We ran EAM (force field) on CoPtNiAl intermetallic (R3m) (remark: doubtful: it relaxed to a cell whose proportions differ from the given one's by over 8%; without LO-TO splitting) and found that its highest phonon wavenumber at q = 0 (without LO–TO splitting) is 303 cm-1.
When La2FeAlO6 (I4/m) is calculated with DFT (PBEsol) (remark: not the ground state; without LO-TO splitting), the highest phonon wavenumber at q = 0 (without LO–TO splitting) is 717 cm-1.
When Sr6GeN2 (C2/m) is calculated with PET-OMat-S (machine-learned potential) (remark: without LO-TO splitting), the highest phonon wavenumber at q = 0 (without LO–TO splitting) is 331 cm-1.
When Co3Pt4Ni intermetallic (I4/mmm) is calculated with EAM (force field) (remark: without LO-TO splitting), the highest phonon wavenumber at q = 0 (without LO–TO splitting) is 245 cm-1.